Q: What does PET-OMat-S (machine-learned potential) give for orthorhombic InB4N5 in Imm2, orthorhombic (at 4.5 gigapascals)?
A: The isotropic average of the lattice thermal conductivity tensor at 300 K is 54.96 W/(m K) and the orientation-averaged phonon thermal conductivity at 300 K for isotopically pure material is 58.52 W/(m K).

Task: estimate the HSE06 result for tetragonal LaGa6Si in P4/mmm, tetragonal (remark: doubtful).
Answer: mean density of states in a window of roughly ±0.2 eV centred on EF 0.312 states/eV per atom